DFT results

Formula, Functional, Calculated E_g^dir [eV]
dolomite (calcium magnesium carbonate), PBE0, 8.52